Crystal & Space group & Theory & Result & experiment \\
\hline
Be32Se31Br & P-43m & r2SCAN & net magnetic moment μ 0.00 Bohr magnetons per atom & - \\
orthorhombic Zn₂Gd(121) slab & Imma & r2SCAN & specific surface energy 1.10 J/m^2 & - \\
CrSnSbO6 & P42nm & r²SCAN+U & G-modulus 110 GPa; modulus of elasticity in tension 283 GPa & - \\
hexagonal FeAs & P6₃/mmc & r2SCAN & mass density 7.20 g/cm3; decomposition energy ΔE_d (compound minus competing phases) 49 meV atom⁻¹; crystal binding energy relative to isolated atoms 3.82 eV atom⁻¹; total DOS at the Fermi energy 0.51 per eV per atom & FeAs (Pnma): density 7.83 g/cm³ \\